{"compound": "CH3CH(CH3)OH* dissociation to CH3C(CH3)OH* + H* at the (111) surface of nickel", "method": "rev-vdW-DF2", "length of the breaking C-H bond in the transition state [Å]": 1.73, "absolute value of the transition-state imaginary frequency, frozen slab [cm-1]": 729, "net Bader charge of the adsorbate at the transition state [e]": 0.01, "E_ZPE(TS) − E_ZPE(IS) [eV]": -0.20}
{"compound": "single Al atom on a suspended 1T-PtSe2 monolayer containing a single Pt vacancy", "method": "HSE06+rVV10 on r2SCAN+rVV10 geometries", "remark": "not checked against measurements; a trap on the path costs more to leave; from below, a trap on the path costs more to leave; leaving the opening costs more", "activation energy for passing through the sheet from above, starting from the landing site [eV]": 0.22, "energy barrier for penetration through the sheet from below, measured from the landing site [eV]": 2.21}
{"compound": "initially unpassivated copper (100) surface with bromine adsorbed to an areal density of 1.0 atoms/nm²", "system": "reaction Br(g) → Br(surface), in-plane supercell area: 1.01 nm2", "method": "r2SCAN+rVV10", "remark": "this method missed its lab check", "ΔE_r averaged over coverage from 0 to this value [eV]": -3.54}
{"compound": "gas-phase reaction TiF4(CO) → TiF4 + CO", "method": "ωB97M(2)//PBE0-D3(BJ)", "remark": "not checked against measurements", "reaction enthalpy for bond cleavage at 298 K [kJ mol⁻¹]": 12.3}
{"compound": "tetragonal (P42/nmc) Hf0.5Zr0.5O2:Al with Al at a cation-site fraction of 6.25% and compensating V_O at an O-site fraction of 1.56%", "system": "Hf15Zr15Al2O63 SQS supercell, one configuration, matched to the polar phase's (111) plane at 0% biaxial strain, own lowest-energy orientation", "method": "LDA", "remark": "not checked against measurements; the tetragonal cell is distorted, and is tetragonal only on average", "ε_∞ (mean)": 5.23}
{"compound": "cyclo[CH2CH2CH2CH2CH2] adsorbed on Si-terminated IrSi(011) (axes b < a < c)", "method": "optB88-vdW//rev-vdW-DF2", "remark": "the same calculation in rev-vdW-DF2 missed its lab check", "adsorption energy ΔE_ads (exothermic negative) [eV]": -0.58, "formation energy (reference species: CH4(g), H2(g)) [eV]": 2.90}
{"compound": "gaseous GaMe2(NH2)", "system": "name: amidodimethylgallium", "method": "PBE0-D3(BJ)//ωB97X-D3(BJ)", "vertical ionization energy [eV]": 9.18}
{"compound": "Cu2O(100) with 5.6 bridging OH/nm² (model of native copper oxide)", "system": "reaction O-H* + Hf(MeCp)2Me(OMe) → O-Hf(MeCp)2Me* + MeOH (Hf(MeCp)2Me(OMe) = methoxo(methyl)bis(methylcyclopentadienyl)hafnium), 1.43 nm² periodic slab model", "method": "optB88-vdW//r2SCAN+rVV10", "remark": "not checked against measurements", "reaction energy to the adsorbed products, relative to the separated reactants [eV]": -0.83, "overall energy change of reaction from isolated reactants to isolated products [eV]": -0.45, "ΔE_des (gaseous product) [eV]": 0.38}
{"compound": "clean silicon (001) 2×1 surface with one phosphorus atom just beneath the site", "system": "reaction AsH3(g) → AsH2* + H* (dissociative adsorption) at the two atoms of one dimer (bare Si and bare Si), 2.36 nm² simulation cell", "method": "transition-state theory on RPBE//r2SCAN+rVV10", "remark": "r2SCAN+rVV10 missed its lab check on barriers; a lower path may exist", "log10(rate/s⁻¹) per free site from the gas at 1 Torr, 400 °C": 0.5, "log10(rate/s⁻¹) per free site from the gas at 1 Torr, 600 °C": 0.9, "log10(rate/s⁻¹) per free site from the gas at 1 Torr, 800 °C": 1.2, "log10(rate/s⁻¹) per free site from the gas at 1 Torr, 1000 °C": 1.5}
{"compound": "amorphous HfO2 with 6.7 OH/nm²", "system": "reaction O-H* + HfCp(NMe2)3 → O-Hf(C5H5)(NMe2)2* + HNMe2 (HfCp(NMe2)3 = (cyclopentadienyl)tris(dimethylamido)hafnium) at a full inhibitor layer of hexafluoroacetylacetone (enol) (bound by Hhfac + OH* → C5HO2F6* + H2O; 2.5 per nm²), in-plane cell area 1.19 nm², pressure of the gas 10 Pa", "method": "transition-state theory on r2SCAN+rVV10", "remark": "not checked against measurements; from a constrained structure, not a true saddle; one patch of a glass that a learned potential made; the final products' energy is unknown; with estimated vibrations", "log10 of the net rate per site in s⁻¹ at 150 °C, ignoring competing reactions": -51.6, "log10 of the net rate per site in s⁻¹ at 250 °C, ignoring competing reactions": -43.1, "log10 of the net rate per site in s⁻¹ at 350 °C, ignoring competing reactions": -37.4}
{"compound": "the gas-phase dissociative ionization e⁻ + ZnS → Zn⁺ + S + 2 e⁻", "method": "ωB97M-V//ωB97X-D3(BJ)", "remark": "not checked against measurements", "thermodynamic energy threshold E_thr at 0 K [eV]": 10.76}
{"compound": "clean Ru(0001)", "system": "tricarbonyl(trimethylenemethane)ruthenium adsorbed on a full inhibitor layer of trimethoxy(propyl)silane (bound by Si(nPr)(OMe)3 → SiC6H15O3* + ½ H2; 1.9 per nm²), 1.57 nm² periodic slab model", "method": "rev-vdW-DF2//r2SCAN+rVV10", "remark": "not checked against measurements", "energy of molecular adsorption, with negative values meaning bound [eV]": -0.41}